Computed values

Crystal  Space group  Case  Functional  Remark  Result  measured
AlGaNAs  P3m1, No. 156  -  HSE06  -  DOS near EF (about ±0.2 eV) 0.081 states/eV per atom  -
Ni3Te4  R-3m  -  SCAN  -  DOS near EF (about ±0.2 eV) 0.698 states/eV per atom  -
1T-PdSe2  P-3m1, No. 164  -  HSE06  -  DOS near EF (about ±0.2 eV) 0.294 states/eV per atom; Fermi velocity averaged over the Fermi surface 4.912 10⁵ m/s  -
Co7Zr  P-6m2, No. 187  -  BLYP  -  DOS near EF (about ±0.2 eV) 1.134 states/eV per atom; spin polarization P close to the Fermi level -56.91 %; highest spin moment of any atom 1.448 μ_B  -
AlIr4Nb2Ti  R-3m, No. 166  -  WC  -  DOS near EF (about ±0.2 eV) 0.750 states/eV per atom  -
AlCu3Nb  Cmcm, No. 63  -  WC  -  DOS near EF (about ±0.2 eV) 0.465 states/eV per atom  -
VB2  R-3m, No. 166  at the lattice parameters of CrB2  PBEsol  -  DOS near EF (about ±0.2 eV) 0.166 states/eV per atom  -
SnHgAu2S2Te2  Fmm2, No. 42  -  SCAN+rVV10  -  DOS near EF (about ±0.2 eV) 0.144 states/eV per atom  -
NiIrMo  P21/m, No. 11  (001) biaxial strain, ε = -1.5%  HSEsol  -  DOS near EF (about ±0.2 eV) 0.522 states/eV per atom; strain energy 8.772 meV/atom; average of the two in-plane principal stresses (tension taken as positive) -6.968 GPa  -
Bi2SnCd  Fm-3m, No. 225  P = 1.5 GPa  LDA  -  DOS near EF (about ±0.2 eV) 0.567 states/eV per atom; Fermi velocity averaged over the Fermi surface 8.835 10⁵ m/s  -
NiUSb2  P4/nmm, No. 129  -  PBEsol+SOC  not the ground state  DOS near EF (about ±0.2 eV) 1.445 states/eV per atom; highest spin moment of any atom 1.272 μ_B; highest atom-resolved orbital moment mL in absolute value 2.141 μ_B  -
D03 Fe3Ge  -  non-spin-polarized  LDA  -  DOS near EF (about ±0.2 eV) 3.170 states/eV per atom; Fermi velocity averaged over the Fermi surface 1.018 10⁵ m/s  -
Mo4Ti  C2/m, No. 12  -  optB88-vdW  -  DOS near EF (about ±0.2 eV) 0.632 states/eV per atom  -
MnCo2Ge  Fm-3m  +1.6% biaxial strain in the (001) plane, other dimensions held  BLYP  -  DOS near EF (about ±0.2 eV) 0.394 states/eV per atom; Fermi velocity averaged over the Fermi surface 4.557 10⁵ m/s; spin polarization P close to the Fermi level 71.26 %; highest spin moment of any atom 3.088 μ_B; strain energy 7.111 meV/atom; average of the two in-plane principal stresses (tension taken as positive) 5.323 GPa  unstrained MnCo2Ge (L21, Fm-3m): ordered moment 3.6 μB (for Mn)
K2NiF4-type RuSr2O4  -  P = 10 GPa  PBEsol  -  DOS near EF (about ±0.2 eV) 0.434 states/eV per atom  -
cubic Laves phase Ni2Sc  -  +2% axial strain in the [001] direction  PBEsol  -  DOS near EF (about ±0.2 eV) 0.726 states/eV per atom; strain energy 2.290 meV/atom; uniaxial stress (tension positive) 2.804 GPa  -
ZnCuY4  P4/mmm, No. 123  at the lattice parameters of Y4AgZn  r²SCAN  -  DOS near EF (about ±0.2 eV) 1.117 states/eV per atom  -
SnTi2N  P63/mmc, No. 194  (0001) in-plane biaxial strain of +2%, no out-of-plane cell relaxation  N12  -  DOS near EF (about ±0.2 eV) 0.705 states/eV per atom; strain energy 10.96 meV/atom; average of the two in-plane principal stresses (tension taken as positive) 6.536 GPa  -
Cd3AuCa  I4mm, No. 107  -  PBEsol  -  DOS near EF (about ±0.2 eV) 0.471 states/eV per atom  -
Hf2InTe4  P2/m  +2% uniaxial strain along [010]  PBEsol  -  DOS near EF (about ±0.2 eV) 0.412 states/eV per atom; strain energy 1.901 meV/atom; uniaxial stress (tension positive) 0.992 GPa  -
V2FeIr3  Cmmm  -  r²SCAN  doubtful  DOS near EF (about ±0.2 eV) 0.601 states/eV per atom; spin polarization P close to the Fermi level -35.60 %; G_VRH 143.5 GPa; VRH-averaged elastic modulus E 363.9 GPa; highest spin moment of any atom 2.844 μ_B; Poisson's ratio (Hill) 0.268  -
Cu4Al3  I4/mmm, No. 139  -  AM05  -  DOS near EF (about ±0.2 eV) 0.193 states/eV per atom  -
Ni3PtBa2  R-3m, No. 166  -  BEEF-vdW  -  DOS near EF (about ±0.2 eV) 0.456 states/eV per atom  -
InGaAsSb  Pmmn  -  WC  doubtful  DOS near EF (about ±0.2 eV) 0.337 states/eV per atom  -
BaTaAs2  P63/mmc  -  PBEsol  -  DOS near EF (about ±0.2 eV) 0.546 states/eV per atom  -
W3RuC2N2  P3m1, No. 156  -  LDA  -  DOS near EF (about ±0.2 eV) 0.497 states/eV per atom  -
Ni3PtGe2  P-6m2, No. 187  -  N12  -  DOS near EF (about ±0.2 eV) 0.584 states/eV per atom  -
Al5Pt3  Cmmm, No. 65  -  r2SCAN+SOC  -  DOS near EF (about ±0.2 eV) 0.241 states/eV per atom  -
Rh3Nb  P63/mmc, No. 194  -  r²SCAN  -  DOS near EF (about ±0.2 eV) 0.621 states/eV per atom  -
Au2Ta2C  R-3m, No. 166  -  WC  -  DOS near EF (about ±0.2 eV) 0.481 states/eV per atom  -
Ni3PtSiGe  P-6m2, No. 187  -  PBEsol  -  DOS near EF (about ±0.2 eV) 0.588 states/eV per atom  -
PtIr  I41/amd, No. 141  -  PBEsol  -  DOS near EF (about ±0.2 eV) 1.158 states/eV per atom; Fermi velocity averaged over the Fermi surface 4.448 10⁵ m/s; G_VRH 154.3 GPa; VRH-averaged elastic modulus E 402.1 GPa; elastic tensor component C11 502.9 GPa; elastic tensor component C12 261.5 GPa  -